* MgRh₃CaSr (R3m, #160): TPSS (remark: doubtful: it includes the strain energy of another functional's geometry) energy of mixing from Ca2Rh3Mg and Sr2Rh3Mg in the R-3m structure 8.038 meV/atom